Simulation summary

According to r²SCAN+rVV10, Sr<sub>2</sub>PtAs<sub>3</sub> (space group No. 69) has an imaginary part of the interband dielectric function at 0.5 eV of 22, an imaginary part of the interband dielectric function at 0.75 eV of 16, an imaginary part of the interband dielectric function at 1 eV of 8.0, an imaginary part of the interband dielectric function at 1.25 eV of 8.6, an imaginary part of the interband dielectric function at 1.5 eV of 9.3 and an imaginary part of the interband dielectric function at 2 eV of 12.

At the DFT-r2SCAN level, Sc<sub>2</sub>RuCuGa<sub>4</sub> (space group No. 38) shows an imaginary part of the interband dielectric function at 0.5 eV of 50, an imaginary part of the interband dielectric function at 0.75 eV of 36, an imaginary part of the interband dielectric function at 1 eV of 26, an imaginary part of the interband dielectric function at 1.25 eV of 29, an imaginary part of the interband dielectric function at 1.5 eV of 23 and an imaginary part of the interband dielectric function at 2 eV of 21.

According to DFT-r2SCAN, Sc<sub>2</sub>Pd<sub>4</sub>Au<sub>3</sub> (space group No. 12) has an imaginary part of the interband dielectric function at 0.5 eV of 59, an imaginary part of the interband dielectric function at 0.75 eV of 30, an imaginary part of the interband dielectric function at 1 eV of 28, an imaginary part of the interband dielectric function at 1.25 eV of 23, an imaginary part of the interband dielectric function at 1.5 eV of 20 and an imaginary part of the interband dielectric function at 2 eV of 19.

According to r²SCAN+rVV10, LaBiSb<sub>2</sub> (space group No. 123) has an imaginary part of the interband dielectric function at 0.5 eV of 41, an imaginary part of the interband dielectric function at 0.75 eV of 32, an imaginary part of the interband dielectric function at 1 eV of 37, an imaginary part of the interband dielectric function at 1.25 eV of 43, an imaginary part of the interband dielectric function at 1.5 eV of 28 and an imaginary part of the interband dielectric function at 2 eV of 22.

At the DFT-r2SCAN level, Sr3Au4Al2 (space group C2/m) shows an imaginary part of the interband dielectric function at 3 eV of 6.2 and an imaginary part of the interband dielectric function at 5 eV of 5.2.

At the DFT-r2SCAN level, WFeCo<sub>2</sub> (space group No. 225) shows an imaginary part of the interband dielectric function at 0.5 eV of 24, an imaginary part of the interband dielectric function at 0.75 eV of 26, an imaginary part of the interband dielectric function at 1 eV of 18, an imaginary part of the interband dielectric function at 1.25 eV of 20, an imaginary part of the interband dielectric function at 1.5 eV of 23 and an imaginary part of the interband dielectric function at 2 eV of 28.

At the DFT-r2SCAN level, CuZn2GeSe4 (space group I-42m) shows an imaginary part of the interband dielectric function at 3 eV of 5.1 and an imaginary part of the interband dielectric function at 5 eV of 7.3.

At the DFT-r2SCAN level, AgInGaBi (space group No. 216) shows an imaginary part of the interband dielectric function at 0.5 eV of 41, an imaginary part of the interband dielectric function at 0.75 eV of 99, an imaginary part of the interband dielectric function at 1 eV of 130, an imaginary part of the interband dielectric function at 1.25 eV of 84, an imaginary part of the interband dielectric function at 1.5 eV of 87 and an imaginary part of the interband dielectric function at 2 eV of 42.

According to DFT-r2SCAN, Ta3Pt (space group Pm-3n) has an imaginary part of the interband dielectric function at 0.5 eV of 84, an imaginary part of the interband dielectric function at 0.75 eV of 53, an imaginary part of the interband dielectric function at 1 eV of 45, an imaginary part of the interband dielectric function at 1.25 eV of 40, an imaginary part of the interband dielectric function at 1.5 eV of 41 and an imaginary part of the interband dielectric function at 2 eV of 35.

At the DFT-r2SCAN level, Ag2ZnAl (space group Imm2) shows an imaginary part of the interband dielectric function at 3 eV of 15 and an imaginary part of the interband dielectric function at 5 eV of 2.6.

According to DFT-r2SCAN, Ni<sub>5</sub>GaP (space group No. 123) has an imaginary part of the interband dielectric function at 0.5 eV of 26, an imaginary part of the interband dielectric function at 0.75 eV of 49, an imaginary part of the interband dielectric function at 1 eV of 93, an imaginary part of the interband dielectric function at 1.25 eV of 55, an imaginary part of the interband dielectric function at 1.5 eV of 41 and an imaginary part of the interband dielectric function at 2 eV of 20.

At the DFT-r2SCAN level, YRh<sub>2</sub>IrGa<sub>4</sub> (space group No. 166) shows an imaginary part of the interband dielectric function at 0.5 eV of 27, an imaginary part of the interband dielectric function at 0.75 eV of 19, an imaginary part of the interband dielectric function at 1 eV of 30, an imaginary part of the interband dielectric function at 1.25 eV of 25, an imaginary part of the interband dielectric function at 1.5 eV of 21 and an imaginary part of the interband dielectric function at 2 eV of 17.